Compound & Space group & System & Theory & Remark & Computed bandgap [eV] & observed \\
\hline
HfN3TiZr & Imm2, orthorhombic & - & hybrid DFT (HSE06) & - & 0.00 & - \\
Ga4In2As5Sb & P3m1 & - & hybrid DFT (HSE06) & - & 0.00 & - \\
Al3GaSb4 & P-4m2, tetragonal & - & hybrid DFT (HSE06) & - & 1.44 & - \\
SSc2 & P4/nmm, tetragonal & - & LDA (VWN) & - & 0.00 & - \\
ZnPS3 & R-3 & - & rVV10 & - & 1.74 & ZnPS3 (C2/m): optical gap = 3.4 eV \\
Tl2ICl & Amm2 & +1% biaxial strain in the (001) plane & DFT-LDA & - & 1.32 & - \\
TiSiO4 & Pmc21 & - & evGW0@PBEsol & - & 5.60 & - \\
Mg2SeTe & I-42d, tetragonal & under biaxial strain of +2.4% in the (001) plane, other dimensions fixed & hybrid DFT (HSE06) & - & 2.96 & - \\
W5Ti3 & Pm & - & DFT-LDA & - & 0.00 & - \\
BaGe2PdSi & Fmm2, orthorhombic & - & hybrid DFT (HSE06) & - & 0.00 & - \\
O8PbSn5 & P-1, triclinic & - & hybrid DFT (HSE06) & - & 2.01 & - \\
Al2GaIn5O12 & P1, triclinic & +3% (100) biaxial strain & DFT-LDA & - & 1.49 & - \\
Li2PdO2 & Immm & - & B3PW91 & - & 3.39 & - \\
MgNi & P4/mmm & - & r2SCAN+SOC & - & 0.00 & - \\
GeSi3TiV & C2, monoclinic & - & MS2 & - & 0.00 & - \\
HgSnSr & P63mc, hexagonal & -2% uniaxial strain parallel to [0001] & DFT (PBEsol) & - & 0.00 & - \\
NiInSn & I4/mmm & on the lattice of NiAuSn & HSE12s & - & 0.00 & - \\
BeHg2Se5Zn2 & I-4m2, tetragonal & -2.4% uniaxial strain parallel to [100] & N12-SX & - & 1.30 & - \\
CrCuO2 & Cmcm, orthorhombic & pressurized to 4.5 GPa & hybrid DFT (HSE06) & - & 3.23 & CrCuO2 (R-3m) at ambient pressure: band gap = 3.2 eV \\
CuKNa4O2Se & P4/mmm, tetragonal & +1.5% uniaxial strain parallel to [001] & HSEsol & - & 2.68 & - \\
Ba2HoO6Sb & Fm-3m, cubic & - & hybrid DFT (HSE06) & not the ground state; doubtful: the run may have ended in a false, metastable or unconverged electronic or spin state & 0.00 & - \\
MgSbSr & I4/mmm, tetragonal & - & PBEsol+D3 & - & 0.00 & - \\
AlGa3N3P & R3m, rhombohedral & -1% (0001) biaxial strain & hybrid DFT (HSE06) & - & 0.90 & - \\
Hf2NTi & P63/mmc, hexagonal & - & hybrid DFT (HSE06) & - & 0.00 & - \\